[RPBE] the Σ43 (335)[1-10] symmetric tilt grain boundary in rock-salt ZrN (remark: not checked against measurements): work of separation = 2.28 J m⁻²
[B2GP-PLYP-D3(BJ)//ωB97X-D3(BJ)] gas-phase dissociative ionization e⁻ + GaMe(NH2)2 → GaMe(NH2)⁺ + NH2 + 2 e⁻ (remark: not checked against measurements): thermochemical threshold Eth(0 K) = 10.11 eV
[ωB97M-V//ωB97X-D3(BJ)] CoHCl⁺(g) dissociating from its rearranged geometry to CoH(g) and Cl⁺(g) (remark: not checked against measurements): dissociation energy at 0 K = 8.44 eV
[ωB97X-D3(BJ)] gas-phase reaction HfI4 + SiH3NHSiH3 → Hf(N(SiH3)2)I3 + HI, second reactant: a molecular model of an imide bridge; surface modeled: silicon nitride: length of the reacting Hf–I bond in the first reactant = 2.64 Å, Mayer bond order of the reacting Hf-I bond in the first reactant = 1.26, Hirshfeld partial charge on the Hf atom of the first reactant = 0.39 e, reacting H-N bond distance in reactant 2 = 1.01 Å, Mayer bond order of the second reactant's reacting hydrogen–nitrogen bond = 0.91
[HSE06 on r2SCAN geometries] amorphous In-Ga-Zn oxide (In:Ga:Zn = 1:3:2), Ga atom (neighbours O at 1.85, 1.86, 1.91 and 1.94 Å; H at 1.95 Å; nearest metal In at 2.99 Å; 1.92 Å from the defect) at an O vacancy holding one H (charge 0; as H on metal; the missing O was bonded to 2 Ga and 1 Zn; nearest metals Ga at 1.9 Å, Zn at 1.9 Å, Ga at 2.5 Å, Ga at 3.2 Å and In at 3.4 Å) (remark: a learned potential made the glass; this form is never the stable one in HSE06): integrated s spin density within the atom's PAW sphere = 0.004 electrons, atomic p spin population (PAW sphere) = 0.005 electrons, l = 2 spin population in the atom's PAW augmentation sphere = 0.002 electrons
[HSE06//r2SCAN+rVV10] HF-adsorbed bixbyite Y2O3(111) (6.2 HF/nm², initially bare), reaction HF(g) → HF(surface, split or whole), lateral cell area of 1.94 nm² (remark: not checked against measurements; a rebuilt layer, which a real surface needn't reach): average reaction energy from zero to this coverage = -2.10 eV, interval-averaged reaction energy (coverage from 4.6/nm² to the current coverage) = -1.61 eV
[rev-vdW-DF2] reaction Ir(MeCp)(cod)* → Ir(cyclo[C(CH2)CHCHCHCH])(cod)* + H* on Ir(111) precovered with 0.6 (MeCp) per nm², 1.61 nm² cell, cod: 1,5-cyclooctadiene: r(C···H) of the scissile bond in the transition structure = 1.43 Å, magnitude of the imaginary frequency at the transition state in the rigid-slab approximation = 807 cm⁻¹, transition-state net Bader charge of the adsorbate = 0.26 e, ZPE(TS) − ZPE(reactant state) = -0.09 eV
[ωB97M-V//ωB97X-D3(BJ)] the gas-phase dissociative electron attachment e⁻ + Si(OMe)3(O2CH) → Si(OMe)2(O2CH) + OCH3⁻ (remark: not checked against measurements): thermochemical threshold Eth(0 K) = 3.52 eV
[RPBE//rev-vdW-DF2] SiH2CH3* on Si-terminated TiSi(210) (cell axes b < c < a) (remark: the same calculation in rev-vdW-DF2 missed its lab check): ΔEf (vs. CH4(g), SiH4(g), H2(g)) = -0.09 eV
[ωB97M-V//ωB97X-D3(BJ)] product complex of the vapor-phase ligand redistribution NbI5 + Zn(C2H5)2 → Nb(C2H5)I4 + Zn(C2H5)I, singlet state (remark: not checked against measurements): ΔH(298 K) relative to separated reactants = -136.2 kJ/mol
[HISS] complex of added fluorine and a trivalent carbon center (back-bonded to three Si) near the interface in Al2O3-covered 4H-SiC(0001), 1.1 Å from the Al2O3/4H-SiC(000-1) C-face interface (interface 2), on the 4H-SiC side (remark: one site in one model; the site was built around H, so may be tight; a lower structure may be missing; the passivant also bonds to other atoms; not checked against measurements): ΔE_pass (molecular F2 reference, EF at 4H-SiC midgap, negative if exothermic) = -2.63 eV, passivation reaction energy (negative if exothermic) from HF, releasing 1/2 H2 (Fermi level at mid-gap of 4H-SiC) = 0.41 eV
[r2SCAN+rVV10] Cu2O(100) with 5.6 bridging OH per nm² (a model of copper's native oxide), MoCl5 adsorbed on a full inhibitor layer of acetic acid (bound by AcOH + OH* → C2H3O2* + H2O; 5.6 per nm²), less one molecule per cell,, 1.43 nm² cell (remark: not checked against measurements): energy of molecular adsorption, with negative values meaning bound = -1.89 eV
[r2SCAN+rVV10] NH2/NH-terminated a-Si3N4 (4.3 NH2 nm⁻², 4.3 NH nm⁻²), etch step (*N)2SiF2 + H2O(g) → (*N)SiF2(OH) + *NH (H2O breaking the Si-N back bond; once the site has reacted with 1 HF), Si site with initial bond lengths Si-F 1.59, 1.61 Å and Si-N 1.73, 1.75 Å, breaking the 1.73 Å bond, 1.16 nm² cell (remark: this method missed its lab check on barriers; its edge-sharing tetrahedra may be unusually reactive; one patch of a glass that a learned potential made; one site of one small amorphous model; the surface is metastable, as it has a lower form): E(TS) − E(adsorbed reactants) = 1.66 eV, transition state energy ETS referenced to the free reactants = 1.15 eV, ΔE‡_rev = 0.49 eV
[ωB97M-V//ωB97X-D3(BJ)] gaseous PMe3, name: trimethylphosphine: P 3p character of the orbital vacated on vertical ionization = 65 %, P 3s character of the orbital vacated on vertical ionization = 14 %, H 1s character of the orbital vacated on vertical ionization = 11 %, C 2p character of the orbital vacated on vertical ionization = 9 %, root-mean-square orbital radius r_rms of the electron removed by vertical ionization = 1.6 Å
[r2SCAN+rVV10] monoclinic (P21/c) Hf0.5Zr0.5O2 with N on 3.12% of the anion sites and compensating vacancies on 1.56% of the O sites, stress-free, one quasi-random Hf16Zr16O61N2 cell: density ρ = 7.937 g/cm3, effective polar-mode frequency = 350 cm⁻¹
[r2SCAN] amorphous phase of In-Ga-Zn-O with 10:1:1 cation stoichiometry, O atom (bonded to 4 In; 2.91 Å from the defect) at interstitial H (charge +1; as a hydroxyl; nearest metals In at 2.5 Å, In at 2.7 Å, Ga at 2.7 Å, In at 2.8 Å and In at 2.9 Å) (remark: such values missed their lab check; a learned potential made the glass; includes a lasting rearrangement of the glass): NQCC C_Q for ¹⁷O = 1.62 MHz, quadrupolar asymmetry parameter ηQ = 0.77